With GGA-PBEsol, we obtain for rhombohedral NbTiN$_2$ [R3m] a formation enthalpy of -1.2 eV atom⁻¹.
Calculations on rhombohedral Fe$_3$Co$_3$O$_8$ [R-3m] with SevenNet-0 (machine-learned potential) (remark: without LO-TO splitting) yield a highest-frequency Γ mode without LO–TO splitting of 592 cm^-1.